Formula	Space group	System	Theory	Result
tetragonal TaSi$_{2}$(001) surface	I4/mmm, #139	8.2 Å thin film	GGA-PBEsol	mean nearest-neighbour distance 2.551 angstrom; extent of the slab's atomic coordinates along the surface normal 6.343 angstrom; shortest nearest-neighbor distance 2.539 angstrom
orthorhombic ordered AlP$_{0.6}$As$_{0.4}$(100) surface	Imm2, #44	4.0 Å thin film	GGA-PBE	mean nearest-neighbour distance 2.331 angstrom; extent of the slab's atomic coordinates along the surface normal 2.770 angstrom; shortest nearest-neighbor distance 2.301 angstrom
ZnTeO4	Pnma	(100) surface, 14.6 Å film	GGA-PBE	mean nearest-neighbour distance 1.912 angstrom; extent of the slab's atomic coordinates along the surface normal 13.41 angstrom; shortest nearest-neighbor distance 1.840 angstrom
wurtzite HgS	P63mc	(10-10) surface, 3.7 Å film	GGA-PBE	mean nearest-neighbour distance 2.495 angstrom; extent of the slab's atomic coordinates along the surface normal 1.721 angstrom; shortest nearest-neighbor distance 2.495 angstrom
InGa2Al2As5	Cm	(010) surface, 8.2 Å film	GGA-PBE	mean nearest-neighbour distance 2.488 angstrom; extent of the slab's atomic coordinates along the surface normal 6.931 angstrom; shortest nearest-neighbor distance 2.452 angstrom
MgW	-	(100)-oriented film, ~12 Å thick, outermost Mg replaced by Zn	GGA-PBE	mean nearest-neighbour distance 2.657 angstrom; separation of the outermost nuclei along the surface normal 9.828 angstrom; nearest-neighbour separation between a substitutional atom and the host film 2.651 angstrom
orthorhombic ordered TaAs$_{0.5}$P$_{0.5}$(100) surface	Imm2, #44	8.4 Å thin film	GGA-PBE	mean nearest-neighbour distance 2.502 angstrom; extent of the slab's atomic coordinates along the surface normal 7.150 angstrom; shortest nearest-neighbor distance 2.360 angstrom
LaSb	-	(001)-oriented film, ~13 Å thick, outermost La replaced by Sc	GGA-PBE	mean nearest-neighbour distance 3.036 angstrom; separation of the outermost nuclei along the surface normal 9.694 angstrom; nearest-neighbour separation between a substitutional atom and the host film 2.872 angstrom
Fe2AsCl	P4mm	sheet, 1 layer	rev-vdW-DF2	mean nearest-neighbour distance 2.424 angstrom; separation of the outermost nuclei along the surface normal 3.463 angstrom; a-axis lattice constant 3.416 angstrom
orthorhombic Hf$_{3}$CoPd$_{2}$Ge$_{3}$(010) surface	Amm2, #38	5.9 Å thin film	GGA-PBE	mean nearest-neighbour distance 2.610 angstrom; extent of the slab's atomic coordinates along the surface normal 4.346 angstrom; shortest nearest-neighbor distance 2.536 angstrom
WC-type MoP(11$\bar{2}$0) surface	-	8.0 Å thin film	GGA-PBEsol	mean nearest-neighbour distance 2.399 angstrom; extent of the slab's atomic coordinates along the surface normal 6.652 angstrom; shortest nearest-neighbor distance 2.368 angstrom
monoclinic ordered PtGe$_{0.5}$Si$_{0.5}$(010) surface	P2$_{1}$/m, #11	5.5 Å thin film	GGA-PBEsol	mean nearest-neighbour distance 2.404 angstrom; extent of the slab's atomic coordinates along the surface normal 3.837 angstrom; shortest nearest-neighbor distance 2.356 angstrom
BiSbSTe2	Cm	(010) surface, 8.4 Å film	GGA-PBEsol	mean nearest-neighbour distance 2.698 angstrom; extent of the slab's atomic coordinates along the surface normal 6.684 angstrom; shortest nearest-neighbor distance 2.419 angstrom
Sn$_{3}$S$_{2}$Te$_{4}$	-	two-dimensional crystal	GGA-PBEsol	mean nearest-neighbour distance 2.743 angstrom; separation of the outermost nuclei along the surface normal 3.665 angstrom; a-axis lattice constant 6.733 angstrom; average distance d$_{avg}$ from Te to the 3 nearest atoms 2.928 angstrom
hexagonal MnNiGe(11$\bar{2}$0) surface	P6$_{3}$/mmc, #194	4.1 Å thin film	GGA-PBE	mean nearest-neighbour distance 2.517 angstrom; extent of the slab's atomic coordinates along the surface normal 2.475 angstrom; shortest nearest-neighbor distance 2.507 angstrom
hexagonal RuIr(11$\bar{2}$0) surface	P$\bar{6}$m2, #187	5.5 Å thin film	GGA-PBE	mean nearest-neighbour distance 2.571 angstrom; extent of the slab's atomic coordinates along the surface normal 3.868 angstrom; shortest nearest-neighbor distance 2.560 angstrom
monoclinic ZnWO$_{4}$(001) surface	-	7.5 Å thin film	GGA-PBE	mean nearest-neighbour distance 1.846 angstrom; extent of the slab's atomic coordinates along the surface normal 7.081 angstrom; shortest nearest-neighbor distance 1.767 angstrom
tetragonal Sr$_{2}$CuO$_{2}$I$_{2}$	I4/mmm, #139	two-dimensional crystal, 2 layers thick	PBE+D3(BJ)	mean nearest-neighbour distance 2.560 angstrom; separation of the outermost nuclei along the surface normal 16.60 angstrom; average spacing between neighboring layers 9.792 angstrom
monoclinic ordered ZnS$_{0.6}$Se$_{0.4}$(100) surface	C2, #5	13.0 Å thin film	GGA-PBEsol	mean nearest-neighbour distance 2.289 angstrom; extent of the slab's atomic coordinates along the surface normal 12.79 angstrom; shortest nearest-neighbor distance 2.132 angstrom
orthorhombic Ti$_{2}$VCN$_{2}$(010) surface	Immm, #71	4.2 Å thin film	GGA-PBEsol	mean nearest-neighbour distance 2.001 angstrom; extent of the slab's atomic coordinates along the surface normal 2.283 angstrom; shortest nearest-neighbor distance 1.963 angstrom
Fe$_{3}$Co	-	(010)-oriented film, ~8 Å thick ({110} of the parent cubic lattice), outermost Co replaced by Pd	GGA-PBE	mean nearest-neighbour distance 2.429 angstrom; separation of the outermost nuclei along the surface normal 6.252 angstrom; nearest-neighbour separation between a substitutional atom and the host film 2.552 angstrom
orthorhombic K$_{2}$AgTaS$_{4}$(010) surface	Fddd, #70	10.1 Å thin film	GGA-PBE	mean nearest-neighbour distance 2.545 angstrom; extent of the slab's atomic coordinates along the surface normal 9.214 angstrom; shortest nearest-neighbor distance 2.289 angstrom
trigonal TiAsI	P3m1, #156	two-dimensional crystal, 2 layers thick	rev-vdW-DF2	mean nearest-neighbour distance 2.634 angstrom; separation of the outermost nuclei along the surface normal 9.475 angstrom; average spacing between neighboring layers 6.293 angstrom
ZrSSe	P3m1	sheet, 5 layers	PBE+D3(BJ)	mean nearest-neighbour distance 2.596 angstrom; separation of the outermost nuclei along the surface normal 26.62 angstrom; average spacing between neighboring layers 5.892 angstrom